Simulation summary

When the (010) surface of TiGeO4 (Cmmm) (9.6 Å film) is calculated with MACE-MPA-0+D3(BJ) (machine-learned potential), the surface energy is 1.32 J m⁻².

We ran LDA on tetragonal CrW2HfN2(110) (P4mm, tetragonal) (film thickness 8.6 Å) (remark: doubtful) and found that its surface energy is 2.34 J m⁻².

When wurtzite gallium arsenide(10-10) (film thickness 6.9 Å) is calculated with PET-OMAD-S+D3(BJ) (machine-learned potential), the surface energy is 0.84 J m⁻². Measurements on GaAs (zinc-blende, F-43m) find a surface energy of 0.86 J/m² ((110) face).

When a (110)-oriented surface of Cu (copper) (film thickness 3.8 Å) is calculated with revPBE, the surface energy is 1.77 J m⁻². When Cu (Fm-3m) is measured, the mean surface energy is 1.72 J/m² (at melting point).

We ran PET-OMat-S (machine-learned potential) on monoclinic NiCoSi4(110) (C2/m, monoclinic) (film thickness 10.8 Å) and found that its surface energy is 1.67 J m⁻².

When monoclinic SnBaS2(010) (P21/c, monoclinic) (film thickness 12.0 Å) is calculated with PBEsol, the surface energy is 0.24 J m⁻².

When orthorhombic Li2CsCl3(110) (Cmcm, orthorhombic) (film thickness 7.3 Å) is calculated with MACE-MPA-0+D3(BJ) (machine-learned potential), the surface energy is 0.23 J m⁻².

When the (110) surface of NaAgO (F-43m) (6.0 Å film) is calculated with PBE+D3(BJ) (remark: doubtful: it includes the strain energy of another functional's geometry), the surface energy is 0.60 J m⁻².